DFT results

Crystal, Symmetry, Functional, Density ρ [g/cc], Formation energy ΔEcp relative to the most competing phases [meV atom⁻¹], E_coh [eV atom⁻¹]
BiHf7Zr8O32, Cmm2, DFT (r2SCAN), 8.19, 49, 7.37